First-principles data

crystal & space group & system & theory & remark & result \\
\hline
cubic ZrOS & - & - & MACE-MPA-0 (machine-learned potential) & - & bulk modulus K 140 GPa \\
trigonal Al₂NP & P3m1 & neutral P vacancy (VP), 36-atom simulation cell & PBEsol & - & net spin magnetic moment per cell 0.925 μB; max. atomic spin moment ms 0.094 μB \\
pyrite-type CuS₂ & - & Mn on the Cu site (MnCu), 1-in-8 replacement & PBE & - & near-Fermi-level density of states (DOS, window half-width ≈ 0.4 eV) 0.529 states/eV per atom; spin polarization near the Fermi level -11.18 %; net spin magnetic moment per cell 2.563 μB; max. atomic spin moment ms 2.313 μB \\
Bi & Im-3m & - & r2SCAN+SOC & doubtful & near-Fermi-level density of states (DOS, window half-width ≈ 0.4 eV) 0.614 states/eV per atom \\